Calculated properties

O vacancy in W(110)/m-HfO₂(010)/W(110) with Δn_O = +5.6 nm⁻², site coordinated to 2 Hf and 1 W, 1.9 Å from the electrode's surface plane at interface 2, 9.4×10¹³ cm⁻² / LAK (remark: one site in one model; only its sign was checked against measurements) / ΔSBH for electrons (positive = increase in effective work function) -0.10 eV
gas-phase dissociation SnCl4(py) → SnCl4 + pyridine, py: pyridine / ωB97M-V//ωB97X-D3(BJ) (remark: not checked against measurements) / 0 K bond dissociation energy 0.66 eV
N vacancy close to the SiO₂/GaN interface for the two polar orientations of GaN, 1.3 Å into the GaN from interface 1, the Ga face, (0001), of GaN against SiO2, at a site bonded to 4 Ga, Fermi level at the VBM of GaN, against N2 molecules / HISS (remark: one site in one model; the defect moves or rebonds away from this site; includes a wider rearrangement of the stack; not converged with the cell's size; not checked against measurements) / formation energy (q = +3) -4.47 eV / formation energy (q = +2) -2.04 eV
C [Fd3̄m, cubic], constant hydrostatic P = 4 GPa, tension ∥ [111], other σij relaxed, σ and ε referenced to the state under P alone / HSE06 on r2SCAN geometries (remark: not checked against measurements) / ideal tensile strength (ITS) estimate at the critical strain from r2SCAN 101.0 GPa
amorphous InGaZnO_x (In/Ga/Zn molar ratio 1/3/2), Ga atom (bonded to 4 O at 1.82 to 1.86 Å), defect-free, melt-quenched sample 3 / HSE06 on r2SCAN geometries (remark: such values missed their lab check; a learned potential made the glass) / ⁷¹Ga NMR quadrupolar coupling parameter C_Q -14.2 MHz
SnNi₂Y₂ [Immm, orthorhombic], r2SCAN-optimized geometry with lattice parameters a < b < c / LAK / (ρ₀λ)_a, constant mean free path 12.7 ×10⁻¹⁶ Ω m² / product of bulk resistivity and electron mean free path for current along b, with constant mean free path 24.0 ×10⁻¹⁶ Ω m² / product of bulk resistivity and electron mean free path for current along c, with constant mean free path 13.3 ×10⁻¹⁶ Ω m² / ρλ (constant λ, from direction-averaged σ) 15.3 ×10⁻¹⁶ Ω m²
the reactant complex of the gas-phase oxidative addition MoCl4 + N2H4 → Mo(NH2)2Cl4, triplet / PW6B95-D3(BJ)//ωB97X-D3(BJ) (remark: not checked against measurements) / H − H(separated reactants) at 298 K -110.6 kJ mol⁻¹
Si(111) with a monolayer of H (one on each outermost Si atom), etch step (*Si)GeHF2 + HF(g) → *SiH + GeHF3(g) (HF breaking the last Ge-Si back bond), supercell cross-section 1.15 nm² / rev-vdW-DF2//r2SCAN+rVV10 (remark: r2SCAN+rVV10 missed its lab check on barriers) / Ea (from the adsorbed state) 1.79 eV / E(TS) − E(separated reactants) 1.45 eV / reverse activation barrier with respect to the adsorbed final state 1.59 eV
Si vacancy near the interface of HfO2/SiO2 on Si0.75Ge0.25(001) strained to Si, 1.7 Å into the Si0.75Ge0.25 from interface 1, the upper (001) face of Si0.75Ge0.25 against SiO2, at a site bonded to 1 Ge + 3 Si / HISS (remark: one site in one model; a metastable level in HSE06; a nearby site is lower; a lower state of another sort isn't counted; includes a wider rearrangement of the stack; the same calculation in HSE06 missed its lab check) / (0/-1) charge transition level above the VBM of Si₀.₇₅Ge₀.₂₅ 0.56 eV
adsorbate-free Cu(111), Si atom (bonded to 2 H, and to 2 Cu of the surface) of intact adsorbed SiH2I2, areal coverage of 1.14 per square nanometer / RPBE ΔSCF on r2SCAN+rVV10 geometries (remark: not checked against measurements; partly dissociated, with a bond stretched by over 18%; at best metastable, as a reacted form is lower) / vacuum-referenced Si 2p3/2 binding-energy shift (work function of the adsorbate-free surface added) vs. gas-phase SiH₂I₂ (Si bonded to 2 H and 2 I) -3.05 eV
HCHO* → HCO* + H* on Al/Co-terminated CoAl(110) / RPBE//rev-vdW-DF2 / intrinsic activation energy of the surface step, from the adsorbed reactant 0.08 eV / TS energy vs. gas-phase reactant -0.82 eV
Cu₂O(100) surface bearing 5.6 bridging OH groups per nm², representing the native oxide of copper, reaction Mo(NtBu)2(NMe2)2 → Mo(NtBu)2(NMe2)* + NMe2* (with further changes of bonds; Mo(NtBu)2(NMe2)2 = bis(tert-butylimido)bis(dimethylamido)molybdenum), simulation cell cross-section 1.43 nm² / HSE06-D3(BJ)//r2SCAN+rVV10 (remark: r2SCAN+rVV10 missed its lab check on barriers; a lower path may exist) / activation barrier relative to the adsorbed state 1.00 eV / apparent barrier (transition state vs. separated reactants) -0.45 eV